Simulation summary

crystal	space group	case	measured	method	calculated energy band gap [eV]
titanium antimonide (Ti3Sb)	No. 221	-	Ti3Sb (A15, Pm-3n): band gap 0 eV (a metal, no gap)	LDA (VWN)+SOC	0.0
Mn-Fe-Ni compound MnFe5Ni6	No. 12	-	-	PBEsol+DMFT	0.0
LaCaAsSe	No. 160	-	-	r2SCAN+SOC	1.0
Ni6Zn8Ga	R-3	(0001) surface, 9.7 Å film	-	HSE12s	0.0